DFT results

According to PBE, the (110) surface of tetragonal WSi2 in I4/mmm (4.6 Å film) has a surface energy σ of 2.22 J/m2.
At the MACE-MPA-0 (machine-learned potential) level, the (100) facet of titanium chromium silicide TiCrSi2 in No. 44 (5.9 Å thick film) shows a surface energy σ of 1.92 J/m2.
According to MEAM (force field), the (010) facet of intermetallic Fe5Ni in No. 65 (12.1 Å thick film) has a surface energy σ of 2.32 J/m2.
At the LDA (VWN) level, the (001) facet of FeB-type ZrSi (7.9 Å thick film) (remark: doubtful: it includes the strain energy of another functional's geometry) shows a surface energy σ of 2.61 J/m2.